Simulation summary

[HSE06] defect complex of N_O and H near the interface of amorphous HfO2 on amorphous In3GaZn2O8, a-In3GaZn2O8 side of interface 1, d = 6.4 Å (remark: one site in one model; the glass itself may hold the carrier; the passivant doesn't stay bonded at the defect; includes a wider rearrangement of the stack; its depth differs with its charge; this method missed its lab check): thermodynamic transition level ε(+6/+4) relative to the valence band maximum of amorphous In3GaZn2O8 = 0.79 eV